First-principles data

Within DFT-PBEsol, ordered Mg$_{0.4}$Zn$_{0.6}$Te(010) [R3m] (thickness t = 6.6 Å) is found to have a surface energy γ of 0.3 J m-2.

Within DFT-PBEsol, the (101) surface of tetragonal WSi2 [I4/mmm] (11.9 Å film) is found to have a surface energy γ of 2.4 J m-2.